[r2SCAN+rVV10] bare W(110), reaction HfCl4 → HfCl3* + Cl* at a full inhibitor layer of imidazole (bound by imidazole → C3H3N2* + ½ H2; 6.1 per nm²), 1.48 nm² cell (remark: the inhibitors move aside, over an unknown barrier): Bader charge of the reacting W atom at the transition state = 0.34 e, Bader charge of the reacting Hf atom at the transition state = 2.34 e, Bader charge of the reacting Cl atom at the transition state = -0.67 e